| Crystal | Space group | Functional | Remark | Result |
|---|---|---|---|---|
| (H3O)C2O2Cl2F·5H2O | P-1 | r2SCAN+rVV10 | - | mean Bader effective charge Q_B of C 1.38 e; mean Bader effective charge Q_B of H 0.65 e; mean Bader effective charge Q_B of O -1.27 e; mean Bader effective charge Q_B of Cl -0.18 e; mean Bader effective charge Q_B of F -0.67 e |
| Cl2GeI2Rb2 | I4/mmm | r2SCAN+rVV10 | - | conduction-band density-of-states effective mass 0.82 mₑ; conduction band effective density of states N_c at 300 K 1.9e+19 cm^-3; energy separation between the two lowest conduction bands 0.00 eV; effective mass of holes 0.27 mₑ; m_h* (DOS) 0.86 mₑ; valence band effective density of states N_v at 300 K 2e+19 cm^-3 |
| S2SeSr | C2/c | r2SCAN+rVV10 | - | Bader volume averaged over Sr sites 19.1 Å³; Bader volume averaged over Se sites 29.9 Å³; Bader volume averaged over S sites 30.4 Å³ |
| Sc4Mg3Ag | P4/mmm | r2SCAN meta-GGA | - | plasma energy 3.61 eV; square root of the mean-square Fermi velocity 4.01 ×10⁵ m/s; ρ_0λ product 16.3 ×10⁻¹⁶ Ω m²; min. plasma freq. 3.40 eV; maximum plasma energy ħω_p 3.71 eV; resistivity–mean free path product along the best axis 15.2 ×10⁻¹⁶ Ω m² |
| La5Si2Sn | I4/mcm | r2SCAN meta-GGA | - | nearest-neighbour spacing d(Si–Si) 2.59 Å; NN La–Si separation 3.16 Å; NN La–Sn separation 3.41 Å |
| ordered Mg0.5Zn0.5PdAl | P-3m1 | r2SCAN meta-GGA | - | lightness (L*) 82; a* value 0.00; CIE b* -3; CIELAB chroma C* 3 |
| K4Cr3Cl10 | I4/mmm | r2SCAN+U+rVV10 | - | formation energy -1.78 eV per atom |
| NbSe8Ti3 | R-3m | r2SCAN+rVV10 | - | bare intraband plasma frequency ħω_p 2.78 eV; unscreened plasma energy (minimum over polarisation directions) 1.08 eV; lowest volume plasmon energy E_p 19.72 eV; α_s (opaque sample) 60 %; daylight transmittance of a 10 nm film 62 %; width of the hyperbolic region 0.12 eV |
| Ho2Sn2O7 | Fd-3m | r2SCAN shifted to the HSE06 gap | 4f levels left out | n(0) 1.94; high-frequency dielectric constant 3.76; refractive index at 589 nm 1.97; Abbe coefficient 43; photon energy at which the direct absorption coefficient reaches 1 μm⁻¹ 5.15 eV; calculated E_onset − E_g 0.62 eV |
| Co2FeW | P4/mmm | r2SCAN meta-GGA | - | normalized volume derivative of the magnetic moment, (V/M)(dM/dV) 1.17; inverse volume compressibility 266 GPa |
| CrO6PaSi | P-31c | HSE06 hybrid DFT | - | maximum absolute site-projected moment within Cr spheres 2.53 μ_B |
| Li4OsTcO6 | C2 | r2SCAN shifted to the HSE06 gap | - | calculated E_onset − E_g 0.04 eV; photon energy at which the direct absorption coefficient reaches 10 μm⁻¹ 2.46 eV; direct contribution to the absorption coefficient at 589 nm 0.76 per μm; ideal solar cell efficiency η (thickness L = 0.5 μm, direct absorption) 17.6 % |